First-principles data

luzonite Ga₀.₇₅Al₀.₂₅As, Zn_Al defect, ordered structure, atoms exchanged with the bulk elements | HSE06 hybrid DFT (remark: not checked against measurements) | formation energy with Fermi level in mid gap 0.69 eV | most stable charge with Fermi level in mid gap -1 e | formation energy with Fermi level at valence band top (charge -1) 1.52 eV
4H-silicon carbide (P6₃mc), S_C defect, substitution at the 2b Wyckoff site, 4-fold coordinated by silicon, mean distance 1.88 Å, chemical potentials set to those of the pure elements | r2SCAN with HSE06 band edges (remark: not converged with the cell's size; not checked against measurements) | formation energy with Fermi level in mid gap 1.88 eV | most stable charge with Fermi level in mid gap 2 e
wurtzite CdS (P63mc), interstitial C, with the pure elements as reservoirs | HSE06 hybrid DFT (remark: a lower state may be missing; not checked against measurements) | formation energy with Fermi level in mid gap 4.95 eV | most stable charge with Fermi level in mid gap 1 e | formation energy with Fermi level at valence band top (charge +4) 2.13 eV | formation energy with Fermi level at valence band top (charge +3) 2.29 eV | formation energy with Fermi level at valence band top (charge +1) 3.83 eV | formation energy with Fermi level at valence band top (charge 0) 5.30 eV
Pb2ZrTiO6 (R3m), Al on Ti's site, with the pure elements as reservoirs | rev-vdW-DF2 with HSE06 band edges (remark: not checked against measurements) | formation energy with Fermi level in mid gap 1.18 eV | most stable charge with Fermi level in mid gap -1 e
tetragonal ordered Ge₀.₂₅Si₀.₇₅ (P4̄m2), Bi_Si defect, at the 2g position of the ordered alloy, a site surrounded by 2 Si and 2 Ge atoms at 2.38 Å on average, with chemical potentials set to their elemental values | rev-vdW-DF2 with HSE06 band edges (remark: not checked against measurements) | formation energy with Fermi level in mid gap 1.38 eV | most stable charge with Fermi level in mid gap 1 e
hexagonal lanthanum(III) oxide, Ta_La defect, each chemical potential set to the energy per atom of the pure element | r2SCAN with HSE06 band edges (remark: not checked against measurements) | formation energy with Fermi level in mid gap 1.08 eV | most stable charge with Fermi level in mid gap 2 e
α-germanium monotelluride (R3m), Agᵢ defect, each chemical potential set to the energy per atom of the pure element | r2SCAN+rVV10 with HSE06 band edges (remark: a lower state may be missing; not checked against measurements) | formation energy with Fermi level in mid gap 1.48 eV | most stable charge with Fermi level in mid gap 1 e
In3AlAs4 (P-43m), Zn on Al's site, an ordered alloy, with the pure elements as reservoirs | HSE06 hybrid DFT (remark: not checked against measurements) | formation energy with Fermi level in mid gap 0.97 eV | most stable charge with Fermi level in mid gap -1 e | formation energy with Fermi level at valence band top (charge -1) 1.49 eV